Computed values

Crystal; Space group; System; Theory; ΔE_sub [eV]
orthorhombic La2TiIr3Si4; C222; In_Si (site 2 of 3), substituted fraction x = 1/12; HSE06 hybrid DFT; 1.76
orthorhombic MgZrNi2Bi2; Fdd2; Ta_Zr, substituted fraction x = 1/4; r²SCAN+rVV10; 2.18